Computed values

intermetallic Cu₃Au₇ (C2/m)
functional: r2SCAN meta-GGA
unscreened free-electron (Drude) plasma energy: 7.52 eV
lowest unscreened intraband plasma energy over electric-field directions: 6.77 eV
−Re(ε)/Im(ε) at a wavelength of 633 nm: 1.4
solar absorptance of an opaque sample: 22 %
visible light transmittance of a 10 nm film: 45 %
width of the energy range where the principal components of Re ε differ in sign: 0.00 eV

Sc₆GeSe₅ (C2/m)
functional: r2SCAN meta-GGA
unscreened free-electron (Drude) plasma energy: 4.10 eV
lowest unscreened intraband plasma energy over electric-field directions: 3.83 eV
lowest plasmon frequency: 18.27 eV
solar absorptance of an opaque sample: 53 %
visible light transmittance of a 10 nm film: 56 %
width of the energy range where the principal components of Re ε differ in sign: 0.00 eV